When the first transition state in the aqueous cleavage of the Ge-Ge bond of GeH2(GeH3)-GeH3 (a cluster model of germanium) by water (2 further explicit waters, in pure water, direct path with no adduct; at this point: Ge-O forms, Ge-Ge breaks and H transfer) is calculated with ωB97M-V/SMD//B3LYP-D4, the net atomic charge of the germanium centre from intrinsic atomic orbitals is 0.69 e, the intrinsic atomic orbital (IAO) charge of the departing germanium is -0.44 e and the WBI(Ge–O, forming) is 0.61.
We ran ωB97M-V/SMD//B3LYP-D4 on the second intermediate in the aqueous oxidation of the Ge-Si bond of Ge(OH)F2-SiH3 (a cluster model of SiGe) by peracetic acid (3 further explicit waters, etchant at 1 mol/L, multistep oxidation; at this point: with the bond broken and nothing in its place) and found that its net atomic charge of the germanium centre from intrinsic atomic orbitals is 0.99 e and its intrinsic atomic orbital (IAO) charge of the departing silicon is 1.01 e.
We ran ωB97M-V/SMD//B3LYP-D4 on the fourth transition state in the aqueous oxidation of the Ge-Si bond of GeH(OH)2-SiH3 (a cluster model of SiGe) by H2O2 with HCl (3 further explicit waters, etchant at 1 mol/L, its parts already together, multistep oxidation; at this point: Ge-O forms, O-O breaks and 2 H transfers) and found that its net atomic charge of the germanium centre from intrinsic atomic orbitals is 0.61 e, its intrinsic atomic orbital (IAO) charge of the departing silicon is 1.02 e and its WBI(Ge–O, forming) is 0.23.